{"formula": "ScMn₂Ga₄", "sg": "I4/mmm, no. 139", "xc": "r²SCAN", "magnetization M [Bohr magnetons per atom]": 0.0}